1. InGaZnO4 in a low-density amorphous state at 5.53 g/cm³, Ga atom (bonded to 4 O at 1.80 to 1.94 Å), defect-free, quenched sample 2: r2SCAN with semicore states (remark: such values missed their lab check; a learned potential made the glass; the sign means little, as η is near 1) quadrupole coupling C_Q of ⁷¹Ga -23.2 MHz